Simulation summary

Crystal  Symmetry  Method  Remark  Formation enthalpy [eV atom⁻¹]
monoclinic Zn$_2$PCl$_2$  C2/m  MS0  doubtful: the cell isn't fully relaxed  -0.7
trigonal SrMgAu$_2$Si$_2$  P$\bar{3}$m1  r2SCAN  -  -0.5
MgAg2Te2  P-3m1  LDA  -  -0.3
cubic WAgNi$_4$  F$\bar{4}$3m  r2SCAN+rVV10  -  0.2
orthorhombic Ga$_3$AlSb$_3$N  Pmm2  r2SCAN+SOC  -  -0.1
trigonal CaSbAsO$_6$  P312  r2SCAN  -  -2.0
tetragonal Zr$_3$RuCd$_2$  P4/mmm  LDA  -  -0.3
monoclinic BaCaSn$_2$Te$_4$  P2/m  PET-OMAD-S (machine-learned potential)  -  -0.9
ScHf5  P-62m  OFR2  -  0.0
orthorhombic YZn$_3$Cu$_2$  Cmmm  r2SCAN  -  -0.3
rhombohedral MgCd$_6$Se$_6$Te  R3m  r2SCAN+rVV10  doubtful: it includes the strain energy of another functional's geometry  -0.8
tetragonal VMnGa  I4mm  RPA@r2SCAN  -  -0.2